Computed values

Crystal & Case & Functional & Remark & Result \\
\hline
amorphous indium-gallium oxide (1:5 In:Ga) & O atom (bonded to 1 In and 2 Ga; 3.64 Å from the defect) at interstitial H (charge -1; as a hydroxyl; nearest metals Ga at 2.4 Å, In at 2.6 Å, Ga at 2.6 Å, Ga at 2.9 Å and In at 3.2 Å) & r²SCAN & such values missed their lab check; a learned potential made the glass; metals trap two of the electrons, and in HSE06 such forms are almost never as stable as charge +1; includes a lasting rearrangement of the glass & ¹⁷O quadrupolar coupling constant C_Q 5.55 MHz; quadrupolar asymmetry 0.33 \\
amorphous indium-zinc oxide (1:1 In:Zn) & O atom (bonded to 3 In and 1 Zn; 3.34 Å from the defect) at interstitial H (charge -1; as a hydroxyl; nearest metals Zn at 2.4 Å, Zn at 2.5 Å, Zn at 2.6 Å, Zn at 2.8 Å and In at 3.3 Å) & LAK on r2SCAN geometries & such values missed their lab check; a learned potential made the glass; it may ionize in a larger cell; metals trap two of the electrons, and in HSE06 such forms are almost never as stable as charge +1 & ¹⁷O quadrupolar coupling constant C_Q -1.69 MHz \\